Calculated properties

- SrGeCl [R-3m]: DFT (PBEsol) Voigt–Reuss–Hill shear modulus 10.53 GPa, E_Hill 26.32 GPa, single-crystal elastic constant C11 58.59 GPa, single-crystal elastic constant C12 25.92 GPa, single-crystal elastic constant C13 9.00 GPa, single-crystal elastic constant C33 11.21 GPa
- GeScSbSe [P3m1]: rVV10 Voigt–Reuss–Hill shear modulus 6.01 GPa, E_Hill 16.77 GPa, single-crystal elastic constant C11 56.57 GPa, single-crystal elastic constant C12 24.72 GPa, single-crystal elastic constant C13 16.04 GPa